Simulation summary

Compound & Symmetry & Case & Method & Number of gallium vacancies remaining & Number of antimony vacancies remaining & Final N_int + N_off-site + N_antisite & Number of same-species replacements & Final distance of the primary recoil atom from its original lattice site [Å] \\
\hline
GaSb & F-43m & recoiling Sb atom, bonded to 4 Ga, 144-atom cell at 0 K, kicked along [-0.08 -1 -0.75], 33° from pointing at a bonded neighbour, on a line that passes 0.7 Å from the Sb atom 4.3 Å ahead, one trajectory after a recoil of 17.2 eV & r2SCAN molecular dynamics & 1 & 0.00 & 1 & 1 & 0.3 \\